DFT results

* Ag$_{3}$BrSe$_{3}$Te (R3m): TASK CBM effective mass 0.23 m_0
* Hf$_{2}$S$_{5}$SeZr (Cm): BEEF-vdW (remark: doubtful) CBM effective mass 0.67 m_0
* S$_{3}$SeSnZn$_{2}$ (Cm): r2SCAN CBM effective mass 0.25 m_0
* AsHMgRa (P3m1): HSE06 CBM effective mass 0.30 m_0
* YGe2TaO8 (I-4): HSE06 CBM effective mass 1.53 m_0
* HfO$_{10}$V$_{2}$W (P4): PBEsol (remark: doubtful) CBM effective mass 1.01 m_0
* KRbAl2Te4 (P2/m): r2SCAN+D3(BJ) CBM effective mass 0.70 m_0
* CdMg$_{2}$S$_{6}$Zn$_{3}$ (P3m1): optB86b-vdW CBM effective mass 0.19 m_0
* KTlSe3 (Cmc21): OFR2 CBM effective mass 0.25 m_0
* Al$_{2}$AsB$_{4}$N$_{5}$ (R3): PBEsol CBM effective mass 1.17 m_0
* ordered Cs$_{0.6}$Li$_{0.4}$I (Imm2): r2SCAN CBM effective mass 0.32 m_0
* As$_{2}$SSe$_{2}$ (R-3m): optB86b-vdW CBM effective mass 0.12 m_0
* BaAgBiSe3 (P21/m): PBEsol CBM effective mass 0.27 m_0
* GaAl4P3As2 (R3m): r2SCAN CBM effective mass 0.34 m_0
* BeCdHgS$_{3}$ (P3m1): r2SCAN CBM effective mass 0.16 m_0
* LaNaTe$_{2}$ (R-3m): PBEsol CBM effective mass 0.46 m_0